Formula & System & Theory & Remark & E$_{th}$ (thermochemical, 0 K) [eV] \\
\hline
the gas-phase dissociative electron attachment e⁻ + AlCl(OtBu) → AlCl⁻ + OtBu & - & r²SCAN-D4//ωB97X-D3(BJ) & not checked against measurements & 2.72 \\
the gas-phase dissociative electron attachment e⁻ + pyridazine → C4H3N2 (SMILES [c]1ccnnc1) + H⁻ & - & r²SCAN-D4//ωB97X-D3(BJ) & not checked against measurements & 3.78 \\
the gas-phase dissociative ionization e⁻ + Mn(OH)(CO)3 → Mn(CO)3⁺ + OH + 2 e⁻ & - & PBE0-D3(BJ)//ωB97X-D3(BJ) & not checked against measurements & 10.58 \\
the gas-phase dissociative electron attachment e⁻ + VH2 → VH + H⁻ & - & PBE0-D3(BJ)//ωB97X-D3(BJ) & not checked against measurements & 1.74 \\
the gas-phase dissociative ionization e⁻ + CHFClBr → CFClBr⁺ + H + 2 e⁻ & - & CCSD(T)//ωB97X-D3(BJ) & - & 12.23 \\
formation of the PbH⁺/H⁻ ion pair in electron collisions with free PbH$_2$ molecules & - & r²SCAN-D4//ωB97X-D3(BJ) & not checked against measurements & 8.83 \\
gas-phase negative ion formation via e⁻ + MoO(OH)$_2$ → Mo(OH)$_2$⁻ + O & - & ωB97M-V//ωB97X-D3(BJ) & not checked against measurements; a ground state's spin is unsure & 5.79 \\
electron-induced heterolytic dissociation RuI$_2$(CO)$_2$ → RuI$_2$(CO)⁻ + CO⁺ in the gas phase & - & r²SCAN-D4//ωB97X-D3(BJ) & not checked against measurements & 12.72 \\
the gas-phase dissociative electron attachment e⁻ + SiF4 → SiF3 + F⁻ & - & PBE0-D3(BJ)//ωB97X-D3(BJ) & not checked against measurements & 3.52 \\
Cl⁻ + Lu channel in DEA to gaseous LuCl & - & CCSD(T)//ωB97X-D3(BJ) & not checked against measurements; includes a large, rough spin-orbit shift; an atom's spin-orbit lowering may be too small & 2.13 \\
dissociative attachment process e + RuF(OH) → F⁻ + Ru(OH) in the gas phase & - & CCSD(T)//ωB97X-D3(BJ) & not checked against measurements & 1.92 \\
formation of the SF$_4$⁺/Cl⁻ ion pair in electron collisions with free SF$_4$Cl molecules & - & B2GP-PLYP-D3(BJ)//ωB97X-D3(BJ) & not checked against measurements & 8.35 \\
SiFBr + Cl⁺ + 2e⁻ channel in the electron ionization of gas-phase SiFClBr & - & B2GP-PLYP-D3(BJ)//ωB97X-D3(BJ) & not checked against measurements & 15.66 \\
the gas-phase dissociative ionization e⁻ + Se(OH)(OMe) → Se(OMe)⁺ + OH + 2 e⁻ & - & ωB97M-V//ωB97X-D3(BJ) & not checked against measurements & 11.58 \\
the gas-phase dissociative ionization e⁻ + CF3OCHF2 → CHF2O⁺ (rearranged) + CF3 + 2 e⁻ & parent molecule: difluoromethyl trifluoromethyl ether & CCSD(T)//ωB97X-D3(BJ) & - & 11.86 \\
electron-induced dipolar dissociation of gaseous NbO(OH) into NbO⁺ and OH⁻ & - & PBE0-D3(BJ)//ωB97X-D3(BJ) & not checked against measurements & 10.18 \\